Computed values

crystal; symmetry; theory; formation energy from the elements [eV/atom]
TaTiC; P3m1; PET-OMat-S (machine-learned potential); -0.63
ordered CdS₀.₈Se₀.₂; Immm; MACE-MPA-0 (machine-learned potential); -0.50